First-principles data

Formula	Symmetry	System	Functional	Result
ICl₃	P1̄, triclinic	pressurized to 2 GPa	HSE06+D3	theoretical energy gap 2.67 eV
MgCdZn₂Se₄	I4̄2m, tetragonal	-	r2SCAN	hole effective mass (harmonic mean over directions) 0.351 m_0
Ti2AlN	P63/mmc	+0.5% biaxial strain in the (0001) plane	PBEsol	lowest zone-center optical phonon frequency (negative if imaginary) 105.9 cm⁻¹
Pb₄Sn₂SeSTe₄	Cm, monoclinic	-	r2SCAN	E_form -0.47 eV/atom